Simulation summary

Q: What does MGGAC give for CdAt2 [R-3m]?
A: The calculated band gap is 2.51 eV.

Q: What does PET-OMAD-S (machine-learned potential) give for the (100) surface of BaInP [P4/nmm] (11.3 Å film)?
A: The surface energy is 0.54 J/m2.